First-principles data

crystal & case & functional & result \\
\hline
intermediate in the aqueous cleavage of the Si-Si bond of Si(OH)3-SiH3 (a cluster model of silicon) by HF2⁻ & 4 further explicit waters, etchant at 1 mol/L, associative path; at this point: adduct & ωB97M-V/SMD//B3LYP-D4 & Si(central)–Si(leaving) Wiberg index 0.87; IAO atomic charge at the Si centre 1.56 e; IAO-derived partial atomic charge on the Si being displaced 0.25 e; Si-F WBO (newly formed bond) 0.45 \\
the first intermediate in the aqueous cleavage of the Si-Si bond of Si(OH)2F-SiH3 (a cluster model of silicon) by F⁻ & 3 further explicit waters, etchant at 1 mol/L, associative path; at this point: adduct & ωB97M-V/SMD//B3LYP-D4 & Si(central)–Si(leaving) Wiberg index 0.87; IAO atomic charge at the Si centre 1.60 e; IAO-derived partial atomic charge on the Si being displaced 0.27 e \\
transition state in the aqueous cleavage of the Si-Si bond of SiH(SiH3)(OH)-SiH3 (a cluster model of silicon) by H3PO4 & 3 further explicit waters, etchant at 1 mol/L, direct path with no adduct; at this point: Si-O forms, Si-Si breaks and 2 H transfers & ωB97M-V/SMD//B3LYP-D4 & Si(central)–Si(leaving) Wiberg index 0.14; IAO atomic charge at the Si centre 1.17 e; IAO-derived partial atomic charge on the Si being displaced -0.26 e; Wiberg bond index of the forming Si–O bond 0.64 \\
first transition state in the aqueous cleavage of the Si-Si bond of SiF-Si across the dimer of a nine-atom cage cut from Si(100) and capped with H (a cluster model of silicon) by OH⁻ & 3 further explicit waters, etchant at 1 mol/L, associative path; at this point: Si-O forms and H transfer & ωB97M-V/SMD//B3LYP-D4 & Si(central)–Si(leaving) Wiberg index 0.94; IAO atomic charge at the Si centre 0.63 e; IAO-derived partial atomic charge on the Si being displaced 0.03 e; Wiberg bond index of the forming Si–O bond 0.05 \\
intermediate in the aqueous oxidation of the Si-Si bond of Si(OH)-Si under the dimer of a nine-atom cage cut from Si(100) and capped with H (a cluster model of silicon) by HO2⁻ & 3 further explicit waters, etchant at 1 mol/L, multistep oxidation; at this point: adduct & ωB97M-V/SMD//B3LYP-D4 & Si(central)–Si(leaving) Wiberg index 0.85; IAO atomic charge at the Si centre 0.81 e; IAO-derived partial atomic charge on the Si being displaced 0.14 e \\
second transition state in the aqueous oxidation of the Si-Si bond of SiH2(OH)-Si(SiH3)2GeH3 (a cluster model of SiGe) by H2O2 & 3 further explicit waters, etchant at 1 mol/L, multistep oxidation; at this point: H transfer & ωB97M-V/SMD//B3LYP-D4 & Si(central)–Si(leaving) Wiberg index 0.83; IAO atomic charge at the Si centre 0.95 e; IAO-derived partial atomic charge on the Si being displaced -0.20 e \\
the second intermediate in the aqueous cleavage of the Si-Si bond of SiH2(SiH3)-SiH3 (a cluster model of silicon) by F⁻ & 1 further explicit water, etchant at 1 mol/L, associative path; at this point: with the bond broken and a new group on the center & ωB97M-V/SMD//B3LYP-D4 & Si(central)–Si(leaving) Wiberg index 0.07; IAO atomic charge at the Si centre 0.87 e; IAO-derived partial atomic charge on the Si being displaced -0.22 e; Si-F WBO (newly formed bond) 0.55 \\
the second transition state in the aqueous cleavage of the Si-Si bond of Si(OSiH3)(SiH3)(OH)-SiH3 (a cluster model of silicon with oxygen) by HF & 3 further explicit waters, etchant at 1 mol/L, associative path; at this point: Si-Si breaks and 3 H transfers & ωB97M-V/SMD//B3LYP-D4 & Si(central)–Si(leaving) Wiberg index 0.13; IAO atomic charge at the Si centre 1.52 e; IAO-derived partial atomic charge on the Si being displaced -0.28 e \\
first transition state in the aqueous oxidation of the Si-Si bond of SiH2(OH)-Si(OH)3 (a cluster model of silicon) by H2O2 & 3 further explicit waters, etchant at 1 mol/L, multistep oxidation; at this point: Si-O forms and 2 H transfers & ωB97M-V/SMD//B3LYP-D4 & Si(central)–Si(leaving) Wiberg index 0.85; IAO atomic charge at the Si centre 0.78 e; IAO-derived partial atomic charge on the Si being displaced 1.46 e; Wiberg bond index of the forming Si–O bond 0.37 \\
the first transition state in the aqueous cleavage of the Si-Si bond of SiH(NH2)2-SiH3 (a cluster model of silicon-rich nitride) by OH⁻ & 3 further explicit waters, etchant at 1 mol/L, associative path; at this point: Si-O forms & ωB97M-V/SMD//B3LYP-D4 & Si(central)–Si(leaving) Wiberg index 0.94; IAO atomic charge at the Si centre 1.09 e; IAO-derived partial atomic charge on the Si being displaced 0.33 e; Wiberg bond index of the forming Si–O bond 0.08 \\
first intermediate in the aqueous cleavage of the Si-Si bond of Si(SiH3)(PH2)(OH)-SiH3 (a cluster model of silicon with phosphorus) by OH⁻ & 3 further explicit waters, etchant at 1 mol/L, associative path; at this point: adduct & ωB97M-V/SMD//B3LYP-D4 & Si(central)–Si(leaving) Wiberg index 0.92; IAO atomic charge at the Si centre 0.88 e; IAO-derived partial atomic charge on the Si being displaced 0.30 e \\
second transition state in the aqueous cleavage of the Si-Si bond of Si(SiH3)(OH)2-SiH3 (a cluster model of silicon) by water (helped by ethylenediamine) & 3 further explicit waters, etchant at 1 mol/L, associative path; at this point: Si-Si breaks & ωB97M-V/SMD//B3LYP-D4 & Si(central)–Si(leaving) Wiberg index 0.38; IAO atomic charge at the Si centre 1.39 e; IAO-derived partial atomic charge on the Si being displaced -0.14 e \\